- Si(100)-(2×1) with the dangling bond of every dimer atom saturated by one H, surface Si atom (bonded to 3 Si, and to Cu of the adsorbate; 0.1 Å below the adsorbate-free surface's top heavy atom) beside the adsorbed product of the step Si-H* + Cu(acac)2 → Si-Cu(acac)* + Hacac, adsorption density 0.85 nm⁻²: r²SCAN ΔSCF on r²SCAN+rVV10 geometries (remark: its lab check passed, but had no case like this; the product may have lower forms) core-level Si 2p3/2 binding energy (from the vacuum level of the adsorbate-free surface, calibrated to one measured line) 103.71 eV, core-level Si 2p3/2 binding-energy shift (relative to the substrate's own line) -0.14 eV, initial-state part of the Si 2p3/2 shift (relative to the substrate's own line) -0.06 eV, final-state (screening) part of the Si 2p3/2 shift (relative to the substrate's own line) -0.08 eV